Computed values

Crystal	Symmetry	Case	Method	Remark	Mean electron mass [m_e]	observed
C$_{2}$H$_{6}$Hg	P2$_{1}$/c	strained +3.38% in shear between [001] and [010]	HLE17	-	1.48	-
Ge4SSe3	Pm	+2% uniaxial strain along [010]	LDA	-	0.25	-
r-BN	R3m	strained +1.5% in shear between [1$\bar{1}$00] and [11$\bar{2}$0]	r²SCAN+rVV10	-	0.49	-
K3BiAs6Se12	P-3	-	PBEsol	-	0.29	-
CdS	P63mc	-	LDA	-	0.12	CdS (phase not stated): electron mass = 0.2 m_e (isotropic)
C$_{6}$H$_{5}$BrN$_{2}$	P$\bar{1}$	-	r²SCAN+D3(BJ)	doubtful	6.82	-
YLuO3	Pnma	+1.5% biaxial strain in the (100) plane	r²SCAN	-	0.46	-
MgZn$_{4}$Se$_{2}$Te$_{3}$	R3m	uniaxially strained by +2% along [11$\bar{2}$0], zero transverse strain	r²SCAN	-	0.14	-
Sr$_{2}$Te$_{3}$	P$\bar{1}$	-	optB88-vdW	-	0.18	-
NaHg$_{2}$GaS$_{4}$	P1	-	r²SCAN	-	0.14	-
In2Ga4TeS3Se2	Cm	-	r²SCAN+D3(BJ)	-	0.27	-
RbLiPb$_{2}$S$_{3}$	Cm	-	HSE06	-	0.72	-